Calculated properties

- amorphous InGaZnO4 of low density (4.75 g/cm³), metal atom (of those within 4 Å) whose 1s level changes most at interstitial H (charge +1): LAK ΔSCF on r2SCAN geometries (remark: not checked against measurements; a learned potential made the glass; without the cell's charged background, about 0.2 eV higher per unit of positive charge; some sites include a lasting rearrangement of the glass) core-level In 3d binding-energy shift (relative to its element's mean in the defect-free film, mean over the 7 sites where it's bonded to 5 O) 0.39 eV, core-level In 3d binding-energy shift (relative to its element's mean in the defect-free film, mean over the 3 sites where it's bonded to 6 O) 0.40 eV